Simulation summary

## Cs₂Hg₂Te₃ (C2/m, no. 12), +1.5% shear strain between [100] and [010]
hybrid DFT (HSE06) results
mean distance to the nearest neighbour: 3.086 Å
shortest distance from Te to its first shell of neighbours: 2.823 Å
longest distance from Te to its first shell of neighbours: 3.045 Å

## V2OF5 (C2), -3.6% biaxial strain in the (001) plane, other dimensions held
DFT (r2SCAN) results
mean distance to the nearest neighbour: 1.860 Å

## Mn₂FeCoC₄ (I4̄, no. 82), -3.6% uniaxial strain along [001], other dimensions held
DFT (PBEsol) results
mean distance to the nearest neighbour: 1.804 Å
shortest distance from Fe to its first shell of neighbours: 1.796 Å
longest distance from Fe to its first shell of neighbours: 1.796 Å

## Fe₅Co₂Ni (R3m, no. 160), +3.6% biaxial strain in the (0001) plane, other dimensions held
DFT (r2SCAN) results
mean distance to the nearest neighbour: 2.438 Å
shortest distance from Ni to its first shell of neighbours: 2.462 Å
longest distance from Ni to its first shell of neighbours: 2.542 Å

## MnPdNi₄ (F4̄3m, no. 216), spins tetrahedral
DFT (PBEsol) results
mean distance to the nearest neighbour: 2.447 Å

## NbVRu₃Pb₂ (R3m, no. 160), on the lattice of NbVRu3Ge2
DFT (r2SCAN) results
mean distance to the nearest neighbour: 2.544 Å
mean distance from the Pb site to its first shell of neighbours: 2.797 Å

## Sn₄Pb₂STe₅ (P3m1, no. 156), +3% uniaxial strain along [11-20], other dimensions held
hybrid DFT (HSE06) results
mean distance to the nearest neighbour: 3.030 Å
shortest distance from S to its first shell of neighbours: 2.693 Å
longest distance from S to its first shell of neighbours: 3.343 Å

## Ta₂PtSi₂ (Immm, no. 71), on the lattice of Zr2PtSi2
DFT (PBEsol) results
mean distance to the nearest neighbour: 2.528 Å
mean distance from the Ta site to its 15 nearest neighbours: 3.075 Å

## BiIn₅S₂Te₇ (Cm, no. 8), on the lattice of BiSb5S2Te7
rVV10 results
mean distance to the nearest neighbour: 2.824 Å
mean distance from the In site to its first shell of neighbours: 3.079 Å

## Ru₂Ir₉Co (P4/mmm, no. 123), +1% biaxial strain in the (100) plane, other dimensions held
DFT (PBEsol) results
mean distance to the nearest neighbour: 2.684 Å
shortest distance from Co to its first shell of neighbours: 2.680 Å
longest distance from Co to its first shell of neighbours: 2.697 Å

## ordered Sn₀.₁₂₅Si₀.₈₇₅ (I4̄2m, no. 121), on the lattice of GeSi7
DFT (r2SCAN) results
mean distance to the nearest neighbour: 2.335 Å
mean distance from the Sn site to its 4 nearest neighbours: 2.514 Å

## Fe₇SnAl₄ (P3̄m1, no. 164), on the lattice of Fe7GaAl4
DFT (r2SCAN) results
mean distance to the nearest neighbour: 2.428 Å
mean distance from the Sn site to its 14 nearest neighbours: 2.752 Å

## Ti₄CN₃ (Cmmm, no. 65), +1.6% uniaxial strain along [010], other dimensions held
DFT (r2SCAN) results
mean distance to the nearest neighbour: 2.129 Å
shortest distance from Ti to its first shell of neighbours: 2.123 Å
longest distance from Ti to its first shell of neighbours: 2.202 Å

## InAlPAs (P3m1, no. 156), +3% uniaxial strain along [1-100], other dimensions held
hybrid DFT (HSE06) results
mean distance to the nearest neighbour: 2.495 Å
shortest distance from As to its first shell of neighbours: 2.466 Å
longest distance from As to its first shell of neighbours: 2.596 Å

## Hf3ZrS2Se6 (P3m1), on the lattice of Hf3TiS2Se6
r2SCAN+D3(BJ) results
mean distance to the nearest neighbour: 2.613 Å
mean distance from the Zr site to its 6 nearest neighbours: 2.613 Å

## WMo₂S₆, two-dimensional crystal, +3% biaxial strain in its plane
hybrid DFT (HSE06) results
mean distance to the nearest neighbour: 2.412 Å
height between the outermost atoms: 3.040 Å
shortest distance from Mo to its first shell of neighbours: 2.416 Å
longest distance from Mo to its first shell of neighbours: 2.416 Å